Within DFT (PBE), Ag_Pt in Na2Pt [Cmcm] (doped at 1 in 8, biaxially strained by +1.5% in the (10-10) plane) is found to have a lattice parameter a of 5.014 Å, a c-axis lattice parameter of 6.226 Å, an average distance from the dopant site to its 11 nearest neighbors of 3.246 Å and a volume change per atom of 0.862 %.
Pb2SSe [P4mm] was studied in DFT (PBE), where its lattice parameter a equals 4.326 Å, its c-axis lattice parameter equals 6.149 Å, its density ρ equals 7.581 g/cm^3, its average nearest-neighbor distance equals 2.951 Å and its shortest interatomic contact equals 2.878 Å.
Within PBE+D3(BJ), Br4CuGa [C2/m] is found to have a lattice parameter a of 12.49 Å, a b-axis length of 3.759 Å, a c-axis lattice parameter of 6.477 Å, a density ρ of 5.045 g/cm^3, an average nearest-neighbor distance of 2.561 Å and a β angle of the conventional unit cell of 101.2 deg.
Sr_Lu in LuNaS2 [R-3m] (substituted fraction x = 1/7) was studied in DFT (PBEsol), where its lattice parameter a equals 3.895 Å, its c-axis lattice parameter equals 19.77 Å, its average distance from the dopant site to its 6 nearest neighbors equals 2.870 Å and its volume change per atom equals 2.341 %.
Within PBE+D3(BJ), NbSSe3W [Cm] is found to have a lattice parameter a of 11.52 Å, a b-axis length of 6.634 Å, a c-axis lattice parameter of 7.231 Å, a density ρ of 7.707 g/cm^3, an average nearest-neighbor distance of 2.489 Å and a β angle of the conventional unit cell of 121.6 deg.
W2MoNbS8 [P-6m2] was studied in PBE+D3(BJ), where its lattice parameter a equals 3.187 Å and its c-axis lattice parameter equals 24.05 Å.
Within r2SCAN meta-GGA, Hf3N7Zr4 [P-1] is found to have a lattice parameter a of 3.215 Å, a b-axis length of 7.211 Å and a c-axis lattice parameter of 7.924 Å.
Within r2SCAN meta-GGA, Pb_Bi in BiO3Ru [R3c] (substituted fraction x = 1/6) is found to have a lattice parameter a of 5.711 Å, a c-axis lattice parameter of 13.04 Å, an average distance from the dopant site to its 6 nearest neighbors of 2.569 Å and a volume change per atom of 1.186 %.